Calculated properties

- amorphous Ga-Zn oxide (Ga:Zn = 1:5), Zn atom (bonded to 4 O; 3.10 Å from the defect) at interstitial H (charge -1; as a hydroxyl; nearest metals Ga at 2.4 Å, Zn at 2.4 Å, Zn at 2.8 Å, Zn at 3.0 Å and Zn at 3.1 Å): r2SCAN meta-GGA (remark: such values missed their lab check; a learned potential made the glass; metals trap two of the electrons, and in HSE06 such forms are almost never as stable as charge +1; includes a lasting rearrangement of the glass) electric quadrupole interaction constant C_Q(⁶⁷Zn) -21.4 MHz, electric field gradient asymmetry parameter 0.61
- amorphous Ga-Zn oxide (Ga:Zn = 1:2), Zn atom (bonded to 4 O at 1.91 to 2.03 Å), defect-free, quenched sample 6: HSE06 on r²SCAN geometries (remark: such values missed their lab check; a learned potential made the glass; the sign means little, as η is near 1) electric quadrupole interaction constant C_Q(⁶⁷Zn) -16.9 MHz
- a-InGaZnO (In:Ga:Zn = 1:1:4), Zn atom (bonded to 4 O at 1.95 to 2.05 Å) (the highest in coupling of 3 such), defect-free, quenched sample 5: r2SCAN meta-GGA (remark: such values missed their lab check; a learned potential made the glass) electric quadrupole interaction constant C_Q(⁶⁷Zn) 17.9 MHz, electric field gradient asymmetry parameter 0.55
- amorphous In-Ga-Zn oxide (In:Ga:Zn = 1:3:6), Zn atom (bonded to 5 O; 3.63 Å from the defect) at interstitial H (charge -1; as H on metal; nearest metals Zn at 1.7 Å, Ga at 1.7 Å, Zn at 2.5 Å, Zn at 2.9 Å and Zn at 3.1 Å): HSE06 on r²SCAN geometries (remark: such values missed their lab check; a learned potential made the glass; usually not the lowest form at this charge) electric quadrupole interaction constant C_Q(⁶⁷Zn) -22.4 MHz
- In-Zn-O in the amorphous phase (In:Zn at. ratio 1:5), Zn atom (bonded to 4 O; 3.73 Å from the defect) at an O vacancy (charge 0; the missing O was bonded to 1 In and 3 Zn; nearest metals Zn at 1.5 Å, Zn at 2.0 Å, Zn at 2.4 Å, In at 2.5 Å and Zn at 3.1 Å): r2SCAN meta-GGA (remark: such values missed their lab check; a learned potential made the glass) electric quadrupole interaction constant C_Q(⁶⁷Zn) 13.1 MHz, electric field gradient asymmetry parameter 0.84
- amorphous In-Zn oxide (In:Zn = 1:3), Zn atom (bonded to 4 O at 1.89 to 2.07 Å), defect-free, quenched sample 7: HSE06 on r²SCAN geometries (remark: such values missed their lab check; a learned potential made the glass) electric quadrupole interaction constant C_Q(⁶⁷Zn) -22.5 MHz
- In-Zn-O in the amorphous phase (In:Zn at. ratio 1:2), Zn atom (bonded to 4 O; 2.77 Å from the defect) at interstitial H (charge -1; as a hydroxyl; nearest metals Zn at 2.7 Å, In at 2.7 Å, Zn at 2.8 Å, Zn at 3.1 Å and Zn at 3.1 Å): r2SCAN meta-GGA (remark: such values missed their lab check; a learned potential made the glass; it may ionize in a larger cell; metals trap two of the electrons, and in HSE06 such forms are almost never as stable as charge +1; includes a lasting rearrangement of the glass) electric quadrupole interaction constant C_Q(⁶⁷Zn) -21.5 MHz, electric field gradient asymmetry parameter 0.32
- a-InGaZnO (In:Ga:Zn = 1:4:1), Zn atom (with a share of the trapped electrons; neighbours O at 2.00, 2.00, 2.23 and 2.39 Å; nearest metal Ga at 2.33 Å; 2.39 Å from the defect) at interstitial H (charge -1; as a hydroxyl; nearest metals Zn at 2.4 Å, Ga at 2.5 Å, Zn at 2.6 Å, Ga at 2.6 Å and In at 3.1 Å): LAK on r²SCAN geometries (remark: such values missed their lab check; a learned potential made the glass; metals trap two of the electrons, and in HSE06 such forms are almost never as stable as charge +1; includes a lasting rearrangement of the glass) electric quadrupole interaction constant C_Q(⁶⁷Zn) 21.0 MHz, electric field gradient asymmetry parameter 0.64
- Ga-Zn-O in the amorphous phase (Ga:Zn at. ratio 2:1), Zn atom (bonded to 4 O at 1.90 to 2.14 Å), defect-free, quenched sample 5: HSE06 on r²SCAN geometries (remark: such values missed their lab check; a learned potential made the glass) electric quadrupole interaction constant C_Q(⁶⁷Zn) 29.6 MHz
- a-InGaZnO (In:Ga:Zn = 1:2:1), Zn atom (bonded to 4 O at 1.93 to 2.03 Å), defect-free, quenched sample 7: HSE06 on r²SCAN geometries (remark: such values missed their lab check; a learned potential made the glass) electric quadrupole interaction constant C_Q(⁶⁷Zn) 17.5 MHz
- a-InGaZnO$_4$ model prepared by cooling at 270 K/ps, Zn atom (bonded to 4 O; 3.75 Å from the defect) at interstitial H (charge -1; as a hydroxyl; nearest metals Zn at 2.3 Å, Zn at 2.4 Å, In at 3.0 Å, Ga at 3.0 Å and In at 3.0 Å): HSE06 on r²SCAN geometries (remark: such values missed their lab check; a learned potential made the glass; metals trap two of the electrons, and in HSE06 such forms are almost never as stable as charge +1) electric quadrupole interaction constant C_Q(⁶⁷Zn) -35.5 MHz
- Ga-Zn-O in the amorphous phase (Ga:Zn at. ratio 1:1), Zn atom (bonded to 4 O; 3.12 Å from the defect) at interstitial H (charge -1; as a hydroxyl; nearest metals Ga at 2.4 Å, Zn at 2.5 Å, Zn at 2.5 Å, Ga at 2.8 Å and Ga at 3.0 Å): r2SCAN meta-GGA (remark: such values missed their lab check; a learned potential made the glass; metals trap two of the electrons) electric quadrupole interaction constant C_Q(⁶⁷Zn) 26.2 MHz, electric field gradient asymmetry parameter 0.71
- a-InGaZnO (In:Ga:Zn = 2:1:3), Zn atom (bonded to 5 O; 3.30 Å from the defect) at an O vacancy (charge +2; the missing O was bonded to 2 In and 1 Zn; nearest metals In at 2.3 Å, In at 2.5 Å, Zn at 2.8 Å, Ga at 2.9 Å and Ga at 3.0 Å): LAK on r²SCAN geometries (remark: such values missed their lab check; a learned potential made the glass) electric quadrupole interaction constant C_Q(⁶⁷Zn) 36.0 MHz
- Ga-Zn-O in the amorphous phase (Ga:Zn at. ratio 5:1), Zn atom (bonded to 4 O at 1.91 to 2.11 Å), defect-free, quenched sample 7: HSE06 on r²SCAN geometries (remark: such values missed their lab check; a learned potential made the glass) electric quadrupole interaction constant C_Q(⁶⁷Zn) -27.0 MHz
- a-InGaZnO (In:Ga:Zn = 2:1:2), Zn atom (bonded to 4 O; 3.48 Å from the defect) at an O vacancy (charge +2; the missing O was bonded to 2 In and 1 Zn; nearest metals In at 1.7 Å, In at 2.4 Å, Zn at 2.8 Å, Ga at 3.1 Å and Zn at 3.5 Å): LAK on r²SCAN geometries (remark: such values missed their lab check; a learned potential made the glass) electric quadrupole interaction constant C_Q(⁶⁷Zn) -14.3 MHz
- a-InGaZnO (In:Ga:Zn = 4:2:3), Zn atom (bonded to 4 O; to 5 O without the defect; 2.31 Å from the defect) at an O vacancy (charge +2; the missing O was bonded to 2 In, 1 Ga and 1 Zn; nearest metals In at 2.1 Å, Zn at 2.3 Å, Ga at 2.5 Å, In at 2.7 Å and In at 3.4 Å): LAK on r²SCAN geometries (remark: such values missed their lab check; a learned potential made the glass) electric quadrupole interaction constant C_Q(⁶⁷Zn) 31.5 MHz
- amorphous In-Ga-Zn oxide (In:Ga:Zn = 3:1:2), Zn atom (bonded to 5 O; to 6 O without the defect; 3.68 Å from the defect) at an O vacancy holding two H (charge +2; as one H on metal and a hydroxyl; the missing O was bonded to 1 In and 2 Zn; nearest metals Zn at 1.9 Å, Zn at 2.0 Å, In at 2.1 Å, In at 3.3 Å and Ga at 3.4 Å): HSE06 on r²SCAN geometries (remark: such values missed their lab check; a learned potential made the glass) electric quadrupole interaction constant C_Q(⁶⁷Zn) 15.1 MHz
- a-InGaZnO (In:Ga:Zn = 5:1:6), Zn atom (neighbours O at 1.94, 1.99 and 2.14 Å; H at 1.58 Å; nearest metal Zn at 2.77 Å; 1.58 Å from the defect) at an O vacancy with one H 3.7 Å away (charge -1; as H on metal; the missing O was bonded to 2 In and 2 Zn; the metals nearest to the vacant site are Zn at 1.8 Å, In at 2.0 Å, Zn at 2.3 Å, In at 2.7 Å and In at 3.4 Å): r2SCAN meta-GGA (remark: such values missed their lab check; a learned potential made the glass; it may ionize in a larger cell; metals trap two of the electrons, and in HSE06 such forms are almost never as stable as charge +1) electric quadrupole interaction constant C_Q(⁶⁷Zn) 24.1 MHz, electric field gradient asymmetry parameter 0.65
- a-InGaZnO (In:Ga:Zn = 5:1:3), Zn atom (bonded to 4 O; 3.28 Å from the defect) at an O vacancy with one H 2.4 Å away (charge -1; as H on metal; the missing O was bonded to 2 In, 1 Ga and 1 Zn; the metals nearest to the vacant site are In at 1.5 Å, In at 1.8 Å, Zn at 2.6 Å, Ga at 2.9 Å and Zn at 3.7 Å): LAK on r²SCAN geometries (remark: such values missed their lab check; a learned potential made the glass; it may ionize in a larger cell; metals trap two of the electrons, and in HSE06 such forms are almost never as stable as charge +1; the sign means little, as η is near 1) electric quadrupole interaction constant C_Q(⁶⁷Zn) 10.8 MHz
- a-InGaZnO (In:Ga:Zn = 1:1:2), Zn atom (bonded to 4 O; 3.77 Å from the defect) at interstitial H (charge -1; as H on metal; nearest metals Zn at 1.6 Å, Ga at 1.7 Å, Ga at 3.5 Å, In at 3.5 Å and In at 3.6 Å): LAK on r²SCAN geometries (remark: such values missed their lab check; a learned potential made the glass; usually not the lowest form at this charge) electric quadrupole interaction constant C_Q(⁶⁷Zn) 30.6 MHz
- amorphous In-Zn oxide (In:Zn = 2:1), Zn atom (bonded to 4 O; 2.95 Å from the defect) at an O vacancy holding one H (charge -1; as H on metal; the missing O was bonded to 3 In; nearest metals In at 1.9 Å, In at 2.0 Å, In at 2.7 Å, Zn at 3.0 Å and Zn at 3.1 Å): LAK on r²SCAN geometries (remark: such values missed their lab check; a learned potential made the glass; it may ionize in a larger cell; metals trap two of the electrons, and in HSE06 such forms are almost never as stable as charge +1) electric quadrupole interaction constant C_Q(⁶⁷Zn) -16.2 MHz
- amorphous In-Ga-Zn oxide (In:Ga:Zn = 3:1:1), Zn atom (bonded to 4 O at 1.95 to 2.00 Å), defect-free, quenched sample 6: HSE06 on r²SCAN geometries (remark: such values missed their lab check; a learned potential made the glass) electric quadrupole interaction constant C_Q(⁶⁷Zn) -16.1 MHz
- In-Zn-O in the amorphous phase (In:Zn at. ratio 5:1), Zn atom (bonded to 4 O at 1.97 to 2.04 Å), defect-free, quenched sample 3: r2SCAN meta-GGA (remark: such values missed their lab check; a learned potential made the glass) electric quadrupole interaction constant C_Q(⁶⁷Zn) 16.5 MHz, electric field gradient asymmetry parameter 0.37
- a-InGaZnO (In:Ga:Zn = 3:2:1), Zn atom (bonded to 4 O at 1.96 to 2.05 Å), defect-free, quenched sample 6: r2SCAN meta-GGA (remark: such values missed their lab check; a learned potential made the glass) electric quadrupole interaction constant C_Q(⁶⁷Zn) 14.2 MHz, electric field gradient asymmetry parameter 0.24